Simulation summary

* SrLa$_{2}$Ga$_{3}$ (#123): MACE-MPA-0 (machine-learned potential) (remark: without LO-TO splitting) highest zone-center phonon frequency 129 cm⁻¹
* Cd$_{2}$SrAs$_{2}$ (#164): SOGGA formation energy -0.58 eV per atom